Crystal  Case  Method  Remark  Result
clean TiN(100)  reaction Mo(CO)6 → Mo(CO)5* + CO* at a full inhibitor layer of benzotriazole (bound by benzotriazole → C6H4N3* + ½ H2; 5.0 per nm²), less one molecule per cell,, 1.78 nm² cell  rev-vdW-DF2//r2SCAN+rVV10  not checked against measurements; a higher saddle may lie on the way  E<sub>TS</sub> − E(separated reactants) 3.52 eV; ΔE‡ (from the adsorbed state) 3.84 eV; ΔE<sub>TS</sub> = E<sub>TS</sub>(with inhibitor) − E<sub>TS</sub>(without inhibitor), best site on each surface 4.10 eV
bare Ru(0001) slab  reaction Ru(acac)3 → C15H20O6Ru* + H* (by C-H scission; Ru(acac)3 = tris(acetylacetonato)ruthenium) at a full inhibitor layer of butanethiol (bound by BuSH → C4H9S* + ½ H2; 5.7 per nm²), less one molecule per cell,, 1.57 nm² cell, gas at 10 Pa  transition-state theory on rev-vdW-DF2//r2SCAN+rVV10  not checked against measurements; a product has no bond to the surface, and might desorb; with estimated vibrations  log10 k<sub>r</sub> (reverse reaction, k<sub>r</sub> in s⁻¹) at 250 °C 3.0
hydroxylated monoclinic HfO2(-111), with 2.3 terminal OH and 2.3 bridging OH per nm²  tetrakis(dimethylamido)hafnium adsorbed on a full inhibitor layer of (dimethylamino)trimethylsilane (bound by SiMe3(NMe2) + H* → SiC3H9* + C2H7N; 3.1 per nm²), 1.31 nm² cell, gas at 10 Pa  transition-state theory on rev-vdW-DF2//r2SCAN+rVV10  not checked against measurements; with estimated vibrations  log10 of the fractional coverage of physisorbed or chemisorbed intact molecules in equilibrium with the gas at 250 °C, not counting reactions -10.5
Cu2O(100) with 5.6 bridging OH per nm² (a model of copper's native oxide), carrying the product of O-H* + RuCpEt(CO)2 → O-RuEt(CO)2* + CpH  reaction RuEt(CO)2* + H2 → RuH(CO)2* + C2H6, 1.43 nm² cell  r2SCAN+rVV10  the precursor's own reaction is doubtful  d_Ru-H (new bond, product state) 1.84 Å
bare W(110) slab  reaction Hf(NMe2)4 → Hf(NMe2)3* + NMe2* (Hf(NMe2)4 = tetrakis(dimethylamido)hafnium) at a full inhibitor layer of CF3C2H4SH (bound by CF3C2H4SH → C3H4SF3* + ½ H2; 6.1 per nm²), 1.48 nm² cell  optB88-vdW//r2SCAN+rVV10  not checked against measurements; a surface atom is drawn up, over an unknown barrier; from a constrained structure, not a true saddle  E<sub>TS</sub> − E(separated reactants) 8.89 eV; ΔE‡ (from the adsorbed state) 9.72 eV; ΔE<sub>TS</sub> = E<sub>TS</sub>(with inhibitor) − E<sub>TS</sub>(without inhibitor), best site on each surface 11.85 eV
bare Cu(111) slab  reaction Ru(chd)(CO)3 → Ru(chd)(CO)2* + CO* (Ru(chd)(CO)3 = tricarbonyl(1,3-cyclohexadiene)ruthenium) at a full inhibitor layer of acetylacetone (enol) (bound by Hacac → C5H7O2* + ½ H2; 2.7 per nm²), 1.48 nm² cell  r2SCAN+rVV10  an unconfirmed saddle; the inhibitors move aside, over an unknown barrier  transition-state Ru–C distance (reacting atoms) 2.47 Å; transition-state Ru–Cu distance (reacting atoms) 2.90 Å; transition-state C–Cu distance (reacting atoms) 2.20 Å
OH-covered wurtzite CoO(0001) (5.7 bridging OH/nm²) as a model for the native oxide on Co  reaction Ru(tmm)(CO)3 → Ru(tmm)(CO)2* + CO (Ru(tmm)(CO)3 = tricarbonyl(trimethylenemethane)ruthenium) at a full inhibitor layer of butylphosphonic acid (bound by BuPO3H2 → PC4H10O3* + H*; 2.8 per nm²), less one molecule per cell,, 1.40 nm² cell, gas at 10 Pa  transition-state theory on HSE06-D3(BJ)//r2SCAN+rVV10  not checked against measurements; a product has no bond to the surface, and might desorb; an unconfirmed saddle; with estimated vibrations  log10 k<sub>r</sub> (reverse reaction, k<sub>r</sub> in s⁻¹) at 250 °C 9.6
a-SiO<sub>2</sub> (4.1 OH/nm²)  reaction [C2H3O2]* + CoCp(CO)2 → [C2H3O2]Co(C5H5)(CO)* + CO (CoCp(CO)2 = dicarbonyl(cyclopentadienyl)cobalt) at a full inhibitor layer of acetic acid (bound by AcOH + OH* → C2H3O2* + H2O; 3.4 per nm²), less one molecule per cell,, 1.45 nm² cell  r2SCAN+rVV10  an unconfirmed saddle; one patch of a glass that a learned potential made; the slab has a lower form  transition-state Co–O distance (reacting atoms) 2.04 Å; transition-state Co–C distance (reacting atoms) 2.42 Å